Calculated properties

Formula	Symmetry	Case	Theory	Result	measured
SnSi2S5	P41212	-	r2SCAN+rVV10	formation energy -0.68 eV/atom	-
CaBeI4	P21/c	(012) surface	r2SCAN+rVV10	surface energy 0.20 J/m2	-
PbTlTi	Fddd	-	r²SCAN	volume 24.5 Å³/atom	-
rubidium dichromate	C2/c	start: r²SCAN	GW (G0W0 from r2SCAN)	calculated band gap 5.68 eV	-
tantalum dioxyfluoride	P-6m2	-	r²SCAN	density 5.91 g/cm³; energy above competing phases 49 meV/atom; cohesive energy 6.86 eV/atom	-
HgBa2O3	Immm	-	r²SCAN	volume 19.3 Å³/atom	-
Ni2AcAs2	P4/nmm	-	r²SCAN	bulk modulus 114 GPa	-
VCrMg2N4	P2/m	-	r²SCAN	net magnetic moment 0.00 μB/atom	-
Ca2SnTe3	P-3m1	-	HSE06+D3	calculated band gap 1.11 eV	-
AuReN2	P63/mmc	(10-11) surface	r²SCAN	surface energy 2.20 J/m2	-
BaThP2	P63/mmc	-	r²SCAN	volume 29.9 Å³/atom	-
Ga2CaTe4	I-4	-	r²SCAN	volume 34.3 Å³/atom	-
La2AgPO2	P63/mmc	-	an optimally tuned hybrid with spin-orbit coupling	calculated band gap 1.08 eV	-
Hg4Sc7B12	R-3m	-	r²SCAN	formation energy -0.73 eV/atom	-
Ta7EuO19	P6_322	-	r²SCAN	density 8.51 g/cm³; energy above competing phases 10 meV/atom; cohesive energy 7.28 eV/atom	-
AlBeAgTe3	P2_1	-	DD-r2SCANH with spin-orbit coupling	calculated band gap 2.53 eV	-
ZrScLaBaO6	R3	-	HSE06	formation energy -3.51 eV/atom	-
ZrIn4Se2S6	R3m	-	HSE06	calculated band gap 1.69 eV	-
GaNaSe2(110) slab	I-42d	-	r²SCAN	ionization energy 5.71 eV	-
ScW2Mo	P4/nmm	-	PBEsol	shear modulus 83 GPa; Young's modulus 212 GPa	-
AlNiSc	Cmcm	-	r²SCAN	density 4.71 g/cm³; energy above competing phases 24 meV/atom; cohesive energy 4.71 eV/atom; states at Fermi level 0.60 per eV per atom	-
NiTiB2O6	R-3	-	r2SCANh	volume 8.9 Å³/atom	-
Hf5Na2N6	R-3m	interstitial helium atom	r²SCAN	binding energy of one added He atom -0.90 eV; volume that one added He atom takes up 5.5 Å³; change of the cell's net moment with one He atom added 0.00 μB	-
RuO2	I-42d	-	r²SCAN	density 4.83 g/cm³; energy above competing phases 537 meV/atom; cohesive energy 4.65 eV/atom; states at Fermi level 0.28 per eV per atom	RuO2 (P42/mnm): cohesive energy = 5.02 eV per atom (heats of formation); RuO2 (rutile, P42/mnm): density = 6.97 g/cm³